compound; space group; case; method; remark; result; observed
C1 Hf1 Mn1 Ti1; P4mm; -; r2SCAN; -; "crystal density 8.64 g/cm³; energy of cohesion 6.04 eV per atom; Fermi-level density of states 0.566 per eV per atom"; -
Ca13La3O14; P4mm; -; r2SCAN; the magnetic order is undecided; "maximum magnetic moment on an individual atom 0.20 μ_B; magnetisation μ0M 0.00 T; absolute DOS spin polarization at EF 19 %; energy of the lowest non-ferromagnetic order relative to the ferromagnetic state 0.0 meV per magnetic atom"; -
Co1 Mo1 Si1; Cmcm; -; r2SCAN; -; "crystal density 8.45 g/cm³; energy of cohesion 5.43 eV per atom; Fermi-level density of states 0.622 per eV per atom"; -
Sn24Si11P; P-3; no spin; r2SCAN; -; mean atomic volume 29.6 A^3/atom; -
Al3 Hf2 Mn1 (11-23); R-3m; -; r2SCAN; -; work function 4.11 eV; -
Fe5 O8 Zr1; R3m; -; HSE06; -; calculated bandgap energy 1.76 eV; -
O8 Po1 W2; Fd-3m; -; HSE06; -; "calculated direct gap Eg^dir 5.07 eV; calculated E_gap with SO coupling 3.89 eV"; -
Au1 Ge1 Sn5; Cm; -; r2SCAN; -; "crystal density 7.43 g/cm³; formation energy ΔEcp relative to the most competing phases 178 meV atom⁻¹; energy of cohesion 3.23 eV per atom; Fermi-level density of states 0.40 per eV per atom"; -
N4 Sr2 Ti1 Zn2; Pbcn; -; r2SCAN; -; mean atomic volume 14.2 A^3/atom; -
Au1 Cu4 Ni2 Pd5; P-3m1; -; r²SCAN+DMFT at 600 K with a fixed double counting; -; magnetic-ion contribution to the states at the poorer edge of the DMFT gap (0 if there is no gap or a wide band sets it) 0.00 %; -
Sb2 Sn1 Zn1; P-42c; -; r²SCAN+rVV10; -; E_f -0.08 eV per atom; -
O2 Sr1; Immm; -; a fit to the RPA's screening (on r²SCAN's bands); -; inverse screening radius 1.41 Å⁻¹; -
Ni1 Se2; P63/mmc; -; r²SCAN+rVV10; -; "crystal density 5.95 g/cm³; energy of cohesion 3.73 eV per atom; Fermi-level density of states 0.458 per eV per atom"; Ni1 Se2 (pyrite, Pa-3): density 6.792 g/cm³ (powder, X-ray)
Al1 Bi1 Pt1 Se4; I4/mcm; -; r²SCAN+rVV10; -; magnetization M 0.00 μB/atom; -
Mo1 N1 Sn1; Pmc21; -; r²SCAN+rVV10; -; E_f -0.31 eV per atom; -
B1 Si6 V10; P-31m; -; r2SCAN; -; magnetization M 0.00 μB/atom; -